Computed values

With DFT (PBEsol), we obtain for the Sn_3 cluster on Ru(0001) with a 1/4 ML (2×2) O overlayer in hcp hollow sites (lowest form found, unreacted with the surface) (remark: the same calculation in r2SCAN+rVV10 missed its lab check) a binding energy per atom against isolated adatoms (positive if bound) of 0.13 eV and an energy to detach one atom as an isolated adatom of 0.40 eV.
With rev-vdW-DF2, we obtain for graphene with an adsorbed Cu_3 cluster (lowest form found, unreacted with the surface) (remark: the same calculation in r2SCAN+rVV10 missed its lab check) a binding energy per atom against isolated adatoms (positive if bound) of 1.21 eV, an energy to detach one atom as an isolated adatom of 1.41 eV, an energy per atom relative to the bulk metal of 1.99 eV and a binding energy per atom against free atoms (positive if bound) of 1.61 eV.
With HSE06+D3(BJ)//r2SCAN+rVV10, we obtain for 6-atom In cluster on a free-standing MoS2 monolayer with 1/16 of the top-layer S atoms removed (lowest form found, unreacted with the surface) (remark: the same calculation in r2SCAN+rVV10 missed its lab check; each separated part has a vacancy of its own; a larger cell may hold a lower, longer shape; the program warned about an electronic state; the flat form isn't level) a binding energy per atom against isolated adatoms (positive if bound) of -0.58 eV and an energy to split into adsorbed clusters of 4 and 2 atoms of -1.44 eV.
With DFT (PBEsol), we obtain for an adsorbed ruthenium cluster of 4 atoms on clean monoclinic ZrO2(-111) (lowest form found, unreacted with the surface) (remark: the same calculation in r2SCAN+rVV10 missed its lab check; rests on an intact structure that is metastable against reacting with the surface) a binding energy per atom against isolated adatoms (positive if bound) of 1.29 eV and an energy to detach one atom as an isolated adatom of 2.06 eV.
Calculations on a 3-atom Pt cluster on bare NiSi(010), in the setting Pnma, whose b is the shortest axis (lowest form found, including any reaction with the surface) with RPBE (remark: the same calculation in r2SCAN+rVV10 missed its lab check; may include a change of the surface itself; it reacts with the surface, and a lower structure may well be missing; the thin slab distorts; the surface is metastable, as it has a lower form) yield a binding energy per atom against isolated adatoms (positive if bound) of 0.12 eV, an energy per atom relative to the bulk metal of -1.14 eV and a binding energy per atom against free atoms (positive if bound) of 5.96 eV.
With RPBE, we obtain for Mo(110)-supported In4 cluster (lowest form found, unreacted with the surface) (remark: the same calculation in r2SCAN+rVV10 missed its lab check; a larger cell may hold a lower, longer shape) a binding energy per atom against isolated adatoms (positive if bound) of 0.13 eV, an energy to detach one atom as an isolated adatom of 0.22 eV, a binding energy per atom against free atoms (positive if bound) of 2.70 eV and an energy to split into adsorbed clusters of 2 and 2 atoms of 0.21 eV.
Calculations on a 4-atom Ir cluster on Si(111), with one CH3 on each top Si atom (lowest form found, unreacted with the surface) with rev-vdW-DF2 (remark: the same calculation in r2SCAN+rVV10 missed its lab check; may include a change of the surface itself; an atom lies within the surface; includes the cost of raising sunken adatoms to the surface; rests on an intact structure that is metastable against reacting with the surface) yield a binding energy per atom against isolated adatoms (positive if bound) of 0.10 eV and an energy to detach one atom as an isolated adatom of 1.76 eV.
With RPBE, we obtain for Mo3 cluster adsorbed on clean RuAl(110) (lowest form found, unreacted with the surface) (remark: the same calculation in r2SCAN+rVV10 missed its lab check) a binding energy per atom against isolated adatoms (positive if bound) of 0.28 eV, an energy to detach one atom as an isolated adatom of 0.72 eV, an energy per atom relative to the bulk metal of 1.13 eV and a binding energy per atom against free atoms (positive if bound) of 4.53 eV.
Calculations on Rh2/Si0.5Ge0.5(100)-(2×1):H (one H per surface dimer atom) (lowest form found, including any reaction with the surface) with rev-vdW-DF2 (remark: the same calculation in r2SCAN+rVV10 missed its lab check; an atom lies within the surface; it reacts with the surface, and a lower structure may well be missing) yield a binding energy per atom against isolated adatoms (positive if bound) of 0.04 eV, an energy per atom relative to the bulk metal of 0.99 eV and a binding energy per atom against free atoms (positive if bound) of 5.12 eV.
Calculations on a 2-atom iridium cluster supported on bare β-Mo2N(001) (lowest form found, unreacted with the surface) with r2SCAN+rVV10 (remark: this method missed its lab check; rests on an intact structure that is metastable against reacting with the surface; the slab's magnetism may be an artefact) yield a binding energy per atom against isolated adatoms (positive if bound) of -0.35 eV, an energy to detach one atom as an isolated adatom of -0.70 eV, an energy per atom relative to the bulk metal of 1.51 eV and a binding energy per atom against free atoms (positive if bound) of 6.07 eV.
Calculations on a 1T-SnS2-monolayer-supported Ru3 cluster (lowest form found, unreacted with the surface) with DFT (PBEsol) (remark: the same calculation in r2SCAN+rVV10 missed its lab check; a much lower form may have been missed; rests on an intact structure that is metastable against reacting with the surface; its magnetic state differs between methods; the flat form isn't level) yield a binding energy per atom against isolated adatoms (positive if bound) of -0.62 eV, an energy to detach one atom as an isolated adatom of 0.55 eV, an energy per atom relative to the bulk metal of 2.22 eV and a binding energy per atom against free atoms (positive if bound) of 5.55 eV.
With DFT (PBEsol), we obtain for W_2 cluster on TiN(111) with F at 100% of the next-layer N sites (lowest form found, unreacted with the surface) (remark: the same calculation in r2SCAN+rVV10 missed its lab check; rests on an intact structure that is metastable against reacting with the surface; an idealized termination) a binding energy per atom against isolated adatoms (positive if bound) of 2.74 eV, an energy to detach one atom as an isolated adatom of 5.47 eV, an energy per atom relative to the bulk metal of 6.33 eV and a binding energy per atom against free atoms (positive if bound) of 2.81 eV.